First-principles data

[TASK] BaGe3Te4 in Pm, (100)-plane biaxial strain: +1.5%, cell clamped out of plane: calculated direct gap E_g,dir = 1.103 eV
[PET-MAD-S 1.6 (machine-learned potential)] RbBaRhF6 in F-43m (remark: without LO-TO splitting): highest-frequency Γ mode without LO–TO splitting = 537 cm^-1